Calculated properties

Compound & Symmetry & Case & experimental value & Method & Remark & Result \\
\hline
orthorhombic HfLaNO2 & Imma & P = 2.5 GPa & - & r²SCAN & - & density ρ 8.868 g/cc; average nearest-neighbour interatomic distance 2.137 Å; smallest separation between any hafnium atom and another atom 2.069 Å \\
SnSeO5 & C2/c & - & - & BEEF-vdW & - & median photon energy hν for optical transitions 8.445 eV \\
monoclinic C3H5N5 & P21/c & P = 4 GPa & - & r²SCAN+D3(BJ) & without LO-TO splitting & highest-frequency Γ mode without LO–TO splitting 3209 cm⁻¹ \\
tetragonal intermetallic Ti2FeCo & P4/mmm & constrained to the Ti2FeIr lattice & - & r²SCAN+SOC & doubtful & DOS near E_F (about ±0.2 eV) 0.474 states/eV per atom; max. atomic spin moment m_s 1.521 μ_B; maximum absolute local orbital moment 0.044 μ_B \\
tetragonal GaGeKO4 & I-4 & I-4-ordered, unlike-pair fraction 100% & - & HSE06 & - & calculated bandgap energy 5.39 eV \\
monoclinic ordered Al0.75Ga0.25O & C2 & under biaxial strain of -2% in the (001) plane & - & HSE06 & - & a 4.895 Å; unit cell dimension b 8.125 Å; lattice parameter c 5.015 Å; density ρ 3.610 g/cc; average nearest-neighbour interatomic distance 1.879 Å; distance from aluminum to the closest atom in its first coordination shell 1.840 Å \\
monoclinic intermetallic Pt4CuAl3 & P2/m & - & - & HSE06 & - & DOS near E_F (about ±0.2 eV) 0.217 states/eV per atom; shear modulus (VRH average) 73.90 GPa; VRH Young's modulus 197.4 GPa; Poisson's ratio ν_H in the Hill approximation 0.336; longitudinal wave speed c_L in a polycrystal 4.688 km s⁻¹; v_t (polycrystal) 2.331 km s⁻¹ \\
hexagonal La2O3 & P-3m1 & - & band gap 5.8 eV (hexagonal) & LDA & - & calculated bandgap energy 3.75 eV \\
tetragonal calcium chromium oxide Ca2CrO4 & I4/mmm & FM & - & PBEsol & - & DOS near E_F (about ±0.4 eV) 0.314 states/eV per atom; spin polarization near E_F 83.95 %; max. atomic spin moment m_s 1.641 μ_B \\
hexagonal intermetallic Ti2Rh2GaAl & P-6m2 & - & - & r²SCAN & - & DOS near E_F (about ±0.2 eV) 0.604 states/eV per atom \\
triclinic Al3GeSc2Si & P-1 & P-1-ordered, unlike-pair fraction 100% & - & OFR2 & doubtful: it includes the strain energy of another functional's geometry & relative energy vs. Cm ordering 0.630 meV atom⁻¹ \\
trigonal Ga5In3S3Se5 & P3m1 & - & - & PET-OMat-S+D3(BJ) (machine-learned potential) & - & shear modulus (VRH average) 17.74 GPa; VRH Young's modulus 44.74 GPa; elastic stiffness coefficient c11 83.00 GPa; elastic stiffness coefficient c12 25.48 GPa; elastic stiffness coefficient c13 12.00 GPa; elastic stiffness coefficient c33 39.08 GPa \\
Ag2CuIn & P3m1 & at 12 GPa & - & PET-MAD-S 1.6 (machine-learned potential) & - & mean atomic volume 15.6 A^3/atom \\
monoclinic AsBi2PSc4 & P2/m & - & - & OFR2 & - & DOS near E_F (about ±0.2 eV) 0.242 states/eV per atom \\
monoclinic intermetallic Mg3CdHf4Co6 & Pm & - & - & PBEsol & - & DOS near E_F (about ±0.4 eV) 0.808 states/eV per atom \\
monoclinic barium lanthanum oxide Ba2La2O5 & P21/c & - & - & SCAN & - & calculated minimum direct energy gap 4.369 eV \\
Fe2NiAlC & P4/mmm & - & - & HSE06 & - & calculated bandgap energy 0.00 eV \\
trigonal radium magnesium bismuth hydride RaMgBiH & P3m1 & - & - & SCAN+rVV10 & - & mean atomic volume 27.8 A^3/atom \\
Sc2S2Te & P-3m1 & - & - & PBEsol & - & ΔE_f -1.63 eV per atom \\
ScP & P-6m2 & -1.5% uniaxial strain along [11-20] & - & HSE06 & - & DOS near E_F (about ±0.2 eV) 0.052 states/eV per atom \\
trigonal ordered Mg0.5Cd0.5Se & P-3m1 & - & - & PBEsol & - & mean atomic volume 21.5 A^3/atom \\
Fe3PdNi12 & P4/mmm & +1.5% shear strain between [001] and [110] & - & PBEsol & - & magnetic moment per atom 1.01 Bohr magnetons per atom \\
triclinic AuCsO8S2 & P-1 & - & - & MACE-MPA-0 (machine-learned potential) & - & lowest Γ-point phonon frequency excluding acoustic modes (imaginary reported as negative) 32.72 cm⁻¹ \\
C30H18 & C2/c & at 4 GPa & - & rVV10 & - & direction-averaged hole mass m_h (harmonic mean) 1.108 mₑ \\
AuIn2 & Fm-3m & - & - & r²SCAN & doubtful: the k-mesh, or the interpolation on it, may be too coarse & DOS near E_F (about ±0.2 eV) 0.330 states/eV per atom; average v_F 12.17 10⁵ m/s \\
triclinic calcium chromium phosphide Ca2CrP3 & P-1 & under biaxial strain of -1% in the (001) plane & - & HSE06 & - & mean atomic volume 20.0 A^3/atom \\
triclinic C10H6Se2 & P-1 & P = 1.5 GPa & - & HSE06+D3 & - & calculated bandgap energy 2.85 eV \\
orthorhombic AsB2GaN2 & Fmm2 & constrained to the AlB2N2As lattice & - & TASK & - & electron band mass 0.30 mₑ \\
orthorhombic AlBi2InN4Sc8 & Imm2 & - & - & HSE06 & - & DOS near E_F (about ±0.4 eV) 0.390 states/eV per atom \\
hexagonal intermetallic LaPd & P63/mmc & - & - & PBEsol & - & DOS near E_F (about ±0.2 eV) 0.688 states/eV per atom; average v_F 4.499 10⁵ m/s \\
tetragonal intermetallic CrFe5Al2 & I4/mmm & - & - & PET-OMat-S (machine-learned potential) & - & elastic stiffness coefficient c44 139.8 GPa; Poisson's ratio ν_H in the Hill approximation 0.236; longitudinal wave speed c_L in a polycrystal 6.580 km s⁻¹; v_t (polycrystal) 3.869 km s⁻¹; Debye characteristic temperature from elastic data 568.1 K \\
cubic intermetallic CrPt2Sn & Fm-3m & - & - & PBEsol & not the ground state & lowest Γ-point phonon frequency excluding acoustic modes (imaginary reported as negative) 62.83 cm⁻¹ \\